Calculated properties

According to LDA, monoclinic AlAs2B3NP (Cm) has an electronic density of states near the Fermi level (within about 0.4 eV) of 0.072 states/eV per atom and a highest Gamma-point phonon wavenumber of the calculated cell of 761.1 cm⁻¹.

According to PBEsol, Zn2GeSiP4 (I-4) has a C13 of 64.27 GPa, a C33 of 135.3 GPa, a C44 of 68.61 GPa, an isotropic Poisson ratio (VRH) of 0.248, a longitudinal sound velocity vl (polycrystalline) of 6.425 km/s and a polycrystalline shear wave velocity of 3.718 km/s.

At the HSE06 level, monoclinic Ag5Sn (C2) shows a bulk modulus B0 of 83 GPa.

According to PBEsol, tetragonal AgTiZr (I4mm) has a ΔHf of -0.1 eV/atom.

According to evGW0@PBEsol, BaWS4 (I41/a) has a computed minimum direct band gap of 3.093 eV.

According to HSE06, orthorhombic Al4NiRhRu2 (Pmm2) (uniaxially strained by -3% along [100], zero transverse strain) has an electronic density of states near the Fermi level (within about 0.2 eV) of 0.151 states/eV per atom, an elastic strain energy of 14.48 meV per atom and a stress along the uniaxial loading direction (positive for tension) of -12.40 GPa.

At the PET-MAD-S 1.6 (machine-learned potential) level, tetragonal Ge2HfSb2Zr (P4mm) (remark: without LO-TO splitting) shows a highest optical phonon frequency at Γ of 209 cm⁻¹.

According to PBEsol, K3F2Cl (P-3m1) has an orientationally averaged effective hole mass (harmonic average) of 2.005 mₑ, a Voigt–Reuss–Hill shear modulus of 14.39 GPa, an aggregate Young's modulus Y (VRH) of 36.60 GPa, a C11 of 43.68 GPa and a C12 of 16.94 GPa.

According to PBEsol, orthorhombic Al5As2P2Sb (Imm2) has a minimum optical phonon frequency ω_min at the Γ point (imaginary modes negative) of 61.80 cm⁻¹, a Tr(κL)/3 at 300 K of 22.81 W/(m K) and a κl,avg (300 K, no isotope scattering) of 22.96 W/(m K).

According to r²SCAN, MgCd3S2Te2 (Pm) (on the lattice of MgZn3S2Te2) has a computed minimum direct band gap of 1.485 eV.

At the PBEsol level, tetragonal IrV (P4/mmm) (same cell size and shape as VNi) shows a minimum optical phonon frequency ω_min at the Γ point (imaginary modes negative) of 248.5 cm⁻¹.

At the HSE06 level, tetragonal Br4Cs2I2Te (I4/mmm) shows a cell volume per atom of 42 Å^3/atom.

At the EAM (force field) level, tetragonal CoFe2NiPt2 (P4mm) shows a C44 of 96.39 GPa, an isotropic Poisson ratio (VRH) of 0.373, a longitudinal sound velocity vl (polycrystalline) of 4.269 km/s, a polycrystalline shear wave velocity of 1.921 km/s and a Debye temperature from elastic constants of 280.3 K.

At the MS2 level, RbCu3TeSe (P3m1) shows a computed VBM–CBM gap of 1.4 eV.

According to r²SCAN, tetragonal MoNiSi2 (P4/nmm) has a ΔHf of -0.5 eV/atom.

According to PBEsol, cubic Al6CuRu (Fm-3m) (remark: doubtful) has an electronic density of states near the Fermi level (within about 0.2 eV) of 0.416 states/eV per atom.

At the PBEsol level, tetragonal CCo2NiSc (P4/mmm) shows an electronic density of states near the Fermi level (within about 0.4 eV) of 0.683 states/eV per atom.

At the PBEsol level, tetragonal Ge3LaPt (I4mm) shows a cell volume per atom of 20 Å^3/atom.

At the PBEsol level, Sc2Mn2Al (Immm) shows an electronic density of states near the Fermi level (within about 0.2 eV) of 1.059 states/eV per atom, a spin polarization P close to the Fermi level of -8.30 % and a highest spin moment of any atom of 0.207 μB.

At the HSE06 level, rhombohedral ordered HgS0.6Te0.4 (R3m) shows a computed VBM–CBM gap of 0.0 eV.

At the MACE-MPA-0 (machine-learned potential) level, tetragonal ordered TaGe0.25Si1.75 (P4mm) shows a bulk modulus B0 of 175 GPa.

At the PBEsol level, tetragonal Ag2CdTe4Ti (I-42m) shows a computed minimum direct band gap of 0.632 eV.

At the PET-MAD-S 1.6 (machine-learned potential) level, monoclinic Mg2Pb2SSeTe2 (Pm) shows a bulk modulus B0 of 42 GPa.

According to r2SCAN+D3(BJ), monoclinic Hf2S2Se4Zr (C2/m) has a cell volume per atom of 24 Å^3/atom.

At the PBEsol level, InAuSb2 (Cmmm) shows a cell volume per atom of 25 Å^3/atom.

According to DD-PBE0, rhombohedral ordered CaS0.5Se0.5 (R3m) (same cell size and shape as Sr2SSe) has a computed VBM–CBM gap of 3.5 eV.

According to r²SCAN, triclinic AsNa2PS4 (P1) has a lattice parameter a of 5.602 angstrom, a cell parameter along the b axis of 5.764 angstrom, a c-axis length of 6.825 angstrom, a D_calc of 2.484 g/cm3, a mean nearest-neighbour (NN) spacing of 2.311 angstrom and a shortest As–neighbor distance in the first coordination shell of 2.176 angstrom.

According to r²SCAN, CuHg2ScSe4 (I-4) has a ΔHf of -0.7 eV/atom.

At the MACE-MPA-0 (machine-learned potential) level, tetragonal HfIn4Ta (P4/mmm) shows a ΔHf of 0.0 eV/atom.

At the r²SCAN level, Mg2SnGeAsP3 (P1) (remark: doubtful) shows an electron band mass of 0.36 mₑ.

According to HSE06, triclinic Ge2P4RuSn2 (P1) has a highest Gamma-point phonon wavenumber of the calculated cell of 399.9 cm⁻¹ and a mixing energy relative to Ge4RuP4 and Sn4RuP4 in the P1 structure of 37.96 meV per atom.

At the HSE06 level, Rb2LiIrCl6 (I4/m) (remark: without LO-TO splitting) shows a highest optical phonon frequency at Γ of 334 cm⁻¹.